{"formula": "anatase titanium dioxide", "case": "Y–F complex (YTi–FO), charge 0", "xc": "DFT-r2SCAN", "avg. Bader charge (2 O sites, 2.1 Å from defect center) [e]": -1.20, "avg. Bader charge (2 Ti sites, 2.5 Å from defect center) [e]": 2.30, "avg. Bader charge (2 O sites, 2.7 Å from defect center) [e]": -1.20, "avg. Bader charge (3 O sites, 3.1 Å from defect center) [e]": -1.17, "q_Bader(O) for one atom 3.2 Å from the defect center [e]": -1.17, "q_Bader(O) for one atom 3.4 Å from the defect center [e]": -1.20}
{"formula": "aq. HO2⁻ oxidation of Ge(SiH3)2F-SiH3 (Ge-Si bond, cluster model for SiGe)", "case": "3 further explicit waters, etchant at 1 mol/L, multistep oxidation", "xc": "LC-ωPBE-D3(BJ)/SMD//B3LYP-D4", "remark": "this method missed its lab check; no saddle was found, so a constrained structure stands in for it", "free energy of the Si–O bond-forming transition state TS1 relative to the isolated reactants at 25 °C [kJ/mol]": 24.4}